Formula, Space group, Functional, Result
Pd5CuZn6, Cmmm, r2SCAN, volume 14 A^3/atom
RhVTi, Cmmm, r2SCAN, worst-axis resistivity scaling figure of merit ρ0 × λ 41.1 ×10⁻¹⁶ Ω m²